DFT results

| Formula | Symmetry | Theory | Remark | Result | observed |
|---|---|---|---|---|---|
| Li3ScAt6 | C2/m | hybrid DFT (HSE06) | - | computed direct gap E_g^dir 2.88 eV | - |
| Cs3SrSiS4I | P21, monoclinic | hybrid DFT (HSE06) | - | computed direct gap E_g^dir 3.83 eV; computed band gap with SOC 3.81 eV | - |
| Na5Tb4Si4O16F | I-4 | hybrid DFT (HSE06) | 4f levels left out | computed direct gap E_g^dir 6.67 eV | - |
| Cd2InAsS2 | Cmc21, orthorhombic | hybrid DFT (HSE06) | - | computed direct gap E_g^dir 0.62 eV; volumetric mass density 4.98 g/cm³ | - |
| SiC | Pbca | hybrid DFT (HSE06) | - | computed direct gap E_g^dir 3.95 eV; volumetric mass density 3.10 g/cm³; energy relative to competing phases 95 meV/atom | SiC (3C, F-43m): smallest direct gap = 6.0 eV (298 K); SiC (α (6H), P63mc): density = 3.2 g/cm³ |
| LuScBr4Cl2 | C2/m, monoclinic | r2SCAN+rVV10 | - | computed direct gap E_g^dir 3.09 eV | - |
| Ca4(O2)F6 | Cmmm, orthorhombic | hybrid DFT (HSE06) | - | computed direct gap E_g^dir 4.45 eV | - |
| Mg3As2Te2Se4 | R-3m, rhombohedral | hybrid DFT (HSE06) | - | computed direct gap E_g^dir 1.55 eV | - |
| murdochite-type Mg6MnO8 | - | hybrid DFT (HSE06) | - | computed direct gap E_g^dir 4.78 eV; volumetric mass density 3.74 g/cm³; energy relative to competing phases -13 meV/atom | - |
| MoAs2Te2 | R-3m, rhombohedral | hybrid DFT (HSE06) | - | computed direct gap E_g^dir 1.41 eV | - |
| Rb2Te5 | P212121, orthorhombic | hybrid DFT (HSE06) | - | computed direct gap E_g^dir 1.09 eV | - |
| CdZnSbAs | P21/c, monoclinic | hybrid DFT (HSE06) | - | computed direct gap E_g^dir 0.85 eV | - |
| SrCa2GeS4 | Cm, monoclinic | hybrid DFT (HSE06) | - | computed direct gap E_g^dir 1.73 eV | - |
| Ni2Al2O7 | C2/m, monoclinic | hybrid DFT (HSE06) | - | computed direct gap E_g^dir 3.04 eV | - |
| Zn2AuGaTe4 | I-42m, tetragonal | hybrid DFT (HSE06) | - | computed direct gap E_g^dir 1.31 eV | - |
| AuGaTe2 | I-42d | hybrid DFT (HSE06) | - | computed direct gap E_g^dir 0.19 eV | - |
| CaV2W4S12 | P-31m | hybrid DFT (HSE06) | - | computed direct gap E_g^dir 1.26 eV; computed band gap with SOC 1.24 eV | - |
| Cd2Hf(CN2)N2 | P-3m1 | hybrid DFT (HSE06) | - | computed direct gap E_g^dir 1.36 eV | - |
| Sr3PbSeS3 | Pm-3m, cubic | hybrid DFT (HSE06) | - | computed direct gap E_g^dir 1.99 eV | - |
| silver orthoborate-I | R32, rhombohedral | hybrid DFT (HSE06) | - | computed direct gap E_g^dir 1.16 eV; volumetric mass density 6.27 g/cm³; energy relative to competing phases 73 meV/atom | - |
| β-arsenic telluride | R-3m, rhombohedral | hybrid DFT (HSE06) | - | computed direct gap E_g^dir 0.57 eV | As2Te3 (C2/m): band gap = 1.0 eV (298 K) |
| YSi9O2 | P-3m1, trigonal | hybrid DFT (HSE06) | - | computed direct gap E_g^dir 1.92 eV | - |
| Ba3Gd2W2O12 | Pn-3m, cubic | hybrid DFT (HSE06) | - | computed direct gap E_g^dir 3.84 eV; volumetric mass density 7.23 g/cm³; energy relative to competing phases 54 meV/atom | - |
| Al5SiO2N5 | P63mc | hybrid DFT (HSE06) | - | computed direct gap E_g^dir 3.60 eV | - |